6-atom W cluster on bare WC(0001), ending in W, minimum-energy piled-up or vertical arrangement
functional: r2SCAN+rVV10
shortest W-W internuclear distance in the cluster: 2.49 Å
d_min(W_surf): 2.49 Å
net Bader charge of the cluster: -0.60 e
total Hirshfeld spin moment of the cluster: 1.1 Bohr magnetons
binding energy of the cluster to the surface, relative to the free cluster in the same frozen geometry (positive if bound): 20.78 eV

monolayer MoS2, with one top S in 16 missing, etch step SOCl2(g) → Cl (on 3 Mo) + SOCl (near the surface, with no covalent bond to it) (SOCl2 breaking its S-Cl bond), 1.40 nm² cell
functional: HSE06-D3(BJ)//r2SCAN+rVV10
remark: its k-points omit Γ, so the gap may be too wide; the path was followed in a higher electronic state
calculated thin-slab energy gap with the products still on the surface, taking surface states into account: 1.06 eV

amorphous InGaZnO4, In atom (bonded to 5 O at 2.07 to 2.21 Å), defect-free, quenched sample 1
functional: HSE06 on r2SCAN geometries
remark: such values missed their lab check, which had only other elements; a learned potential made the glass; the sign means little, as η is near 1
QCC C_Q for In-115: -172 MHz

dissociation step *CHCCCH2CHCO → *CHCH2CCCH + *CO on the (211) facet of Rh
functional: r2SCAN+rVV10//rev-vdW-DF2
remark: not checked against measurements; the slab's lower magnetic state isn't used
reaction energy with each species adsorbed separately: -0.72 eV

OH-covered amorphous SiO2 (4.1 nm⁻²), etch step (*O)2SiF2 + HF(g) + HF(g) → (*O)SiF3 + *OH + HF(g) (HF breaking the Si-O back bond, with a second HF as the proton's relay), initial Si site coordination: 2 F at 1.58/1.58 Å + 2 O at 1.59/1.61 Å, A_cell = 1.45 nm²
functional: RPBE//r2SCAN+rVV10
remark: not checked against measurements; a better way to the gas may need less; one patch of a glass that a learned potential made; one site of one small amorphous model; the reference surface relaxed to a lower form; the surface is metastable, as it has a lower form
desorption energy of the volatile product: 0.36 eV

Ca5Hg3 [I4/mcm], r2SCAN lattice parameters and atomic positions
functional: PBEsol + Boltzmann transport with a constant relaxation time
remark: the same calculation in r2SCAN missed its lab check on Hall coefficients for a constant mean free path
ordinary RH (B ∥ a, B → 0, 295 K): -0.210 ×10⁻¹⁰ m³/C
initial slope dρ_H/dB of the ordinary Hall resistivity at 295 K for B ∥ c (negative if electron-like): -1.80 ×10⁻¹⁰ m³/C
295 K ordinary Hall coeff. (low field, avg. over directions, − for electrons, + for holes): -0.741 ×10⁻¹⁰ m³/C

gas-phase dissociative ionization e⁻ + As(OMe)2 → As(OMe) + OCH3⁺ (rearranged) + 2 e⁻
functional: r2SCAN-D4//ωB97X-D3(BJ)
remark: not checked against measurements
thermodynamic threshold energy at 0 K: 10.31 eV

Cl substituting for Al at the metastable form of the coincidence interface of Al-terminated θ-CuAl2(001) with Ta-terminated WC-type TaN(0001), area per solute 1.08 nm², supercell with 3:15 surface cells, rotation angle 15°, in-plane strains in TaN of 0.1% and -3.7%
functional: r2SCAN
remark: not checked against measurements; an idealized interface, with no sites tried inside the TaN; the clean interface may be only metastable; the fracture surfaces are metastable; the host has moments that may be an artifact; the conductor would break within itself first
E_seg^surf for solute left on TaN after separation (reference: substitutional site in bulk CuAl2, negative if bound): -5.06 eV

pair of neutral Si and La atoms in vacuum, lowest-energy electronic state found
functional: scalar-relativistic r2SCAN
energy of the HOMO with the atoms 2 Å apart: -3.18 eV
energy of the HOMO with the atoms 2.2 Å apart: -3.54 eV

hydroxylated monoclinic ZrO2(-111), with 4.5 bridging OH per nm², reaction [C6H6N]* + Ru(EtCp)2 → EtCp* + [C6H6N]Ru(EtCp)* (Ru(EtCp)2 = bis(ethylcyclopentadienyl)ruthenium) at a full inhibitor layer of aniline (bound by aniline + OH* → C6H6N* + H2O; 2.3 per nm²), 1.33 nm² cell
functional: HSE06-D3(BJ)//r2SCAN+rVV10
remark: not checked against measurements; from a constrained structure, not a true saddle
ETS − E(separated reactants): 0.95 eV
ΔE‡ (from the adsorbed state): 2.07 eV

Al [Fm-3m], cleavage on the (110) plane, cut between atomic planes 1.41 Å apart
functional: r2SCAN
remark: not checked against measurements
work of cleavage into two relaxed (1×1) surfaces: 2.29 J/m^2
unrelaxed work of separation (both surfaces combined): 2.33 J/m^2
maximum traction under rigid separation: 14.0 GPa
separation δ at maximum traction: 0.6 Å
rigid W_sep per broken bond: 0.27 eV

1 ML H(fcc)/Ru(0001), C atom (in C9H24NO3Si, which has no bond to the surface; bonded to 2 H, N and C) of reacted (3-aminopropyl)triethoxysilane (turned into C9H24NO3Si (with H from the slab, with no bond to the surface)), areal coverage of 0.63 per square nanometer
functional: PBEsol ΔSCF on r2SCAN+rVV10 geometries
remark: not checked against measurements; other products may be lower; the hole is probably overscreened in this small cell
core-level C 1s binding-energy shift (relative to C bonded to 2 H, N and C in gaseous APTES, after adding the adsorbate-free surface's work function): 1.31 eV